Computed values

| Compound | Space group | Case | Method | Remark | D(E) averaged from about 0.2 eV below to about 0.2 eV above E_F [states/eV per atom] |
|---|---|---|---|---|---|
| Sc₃As₂S | P3̄m1 | (101̄0) slab, 6.5 Å thick | hybrid DFT (HSE06) | - | 0.704 |
| Lu₂BiO₂ | - | slab model of the (101) surface, with a thickness of about 7 Å, orientation given in the ordered crystal's own axes | DFT (r2SCAN) | - | 0.197 |
| NiAlP | - | slab model of the (110) surface, about 12 Å thick, orientation given in the ordered crystal's axes, with thallium in place of the outermost aluminum | DFT-PBEsol | - | 0.409 |
| CaCu₂Al | R3m | (112̄0) slab, 10.4 Å thick | DFT (r2SCAN) | - | 0.510 |
| Y3N2 | R-3m | - | DFT-PBEsol | - | 0.650 |
| Ir₃Rh | - | slab model of the (111) surface, ~9 Å thick, outermost Rh replaced by Zr | DFT (LDA) | doubtful | 0.903 |
| YbCuAs₂ | P4/nmm | (100) slab, 9.7 Å thick | r2SCAN+SOC | - | 2.268 |
| In₂Al | Fddd | (010) slab, 9.7 Å thick | DFT (r2SCAN) | doubtful | 0.378 |